{"compound": "Ga2AgNaTe4", "space_group": "I-4", "system": "-2.25% equibiaxial strain in (001)", "method": "PET-OMat-S (machine-learned potential)", "E(ε) − E(0) [meV atom⁻¹]": 3.469, "mean in-plane normal stress in the tension-positive convention [GPa]": -0.751}
{"compound": "Hg5CdS4Te2", "space_group": "P3m1", "system": "+2% [11-20] uniaxial strain", "method": "HISS", "E(ε) − E(0) [meV atom⁻¹]": 1.455, "uniaxial stress (tension positive) [GPa]": 0.978}
{"compound": "AlPt2Hf2Sb", "space_group": "I-42d", "method": "DFT (PBEsol)", "C33 [GPa]": 224.9, "C44 [GPa]": 78.05, "isotropic Poisson ratio (VRH)": 0.305, "v_L (polycrystal) [km s⁻¹]": 4.447, "v_t (polycrystal) [km s⁻¹]": 2.357, "Debye characteristic temperature from elastic data [K]": 288.0}
{"compound": "Zn3HfAl2", "space_group": "P4/mmm", "method": "DFT-LDA", "near-Fermi-level density of states (DOS, window half-width ≈ 0.2 eV) [states/eV per atom]": 0.379}
{"compound": "Cu4TiLi", "space_group": "F-43m", "system": "with the lattice vectors of LiZrCu4", "method": "r2SCAN meta-GGA", "remark": "without LO-TO splitting", "top zone-centre optical mode [cm-1]": 328}
{"compound": "CoCdOS", "space_group": "P4/nmm", "method": "r2SCAN meta-GGA", "remark": "doubtful: the run may have ended in a false, metastable or unconverged electronic or spin state", "minimum optical phonon frequency ω_min at the Γ point (imaginary modes negative) [cm-1]": -723.0}
{"compound": "beta-AlAgO2", "system": "strained +3.6% in shear between [001] and [010]", "method": "r2SCAN+D4", "⟨ε_∞⟩": 3.862, "orientationally averaged refractive index in the long-wavelength limit": 1.965}
{"compound": "Ta3Ge2Sn", "space_group": "P3m1", "method": "HSE06 hybrid DFT", "calculated band gap [eV]": 0.00}
{"compound": "IrRh2", "space_group": "I4/mmm", "method": "r2SCAN meta-GGA", "V/N [Å³/atom]": 13.9}
{"compound": "PtIrNb6", "space_group": "Pm-3", "method": "PET-OMAD-S (machine-learned potential)", "bulk modulus K [GPa]": 202}
{"compound": "CuPt-type In0.5Al0.5P", "system": "P = 2 GPa", "method": "SevenNet-0 (machine-learned potential)", "V/N [Å³/atom]": 22.9}
{"compound": "AlIn2Sb3", "space_group": "P3m1", "method": "DFT (PBEsol)", "remark": "doubtful: the gap is so narrow that the bands may be crossed or inverted", "calculated band gap [eV]": 0.11}
{"compound": "SnCaN2O8", "space_group": "C2/m", "method": "revTPSS", "calculated lowest direct band-gap energy E_dir [eV]": 3.050}
{"compound": "RbHS", "space_group": "P21/m", "method": "r2SCAN meta-GGA", "⟨ε_∞⟩": 2.647, "orientationally averaged refractive index in the long-wavelength limit": 1.627}
{"compound": "Au6In", "space_group": "P4/mmm", "method": "DFT (PBEsol)", "C33 [GPa]": 151.2, "C44 [GPa]": 27.64, "isotropic Poisson ratio (VRH)": 0.413, "v_L (polycrystal) [km s⁻¹]": 3.215, "v_t (polycrystal) [km s⁻¹]": 1.240, "Debye characteristic temperature from elastic data [K]": 157.3}
{"compound": "Ca2SrS3", "space_group": "P-3m1", "method": "DFT (PBEsol)", "formation energy from the elements [eV atom⁻¹]": -2.21}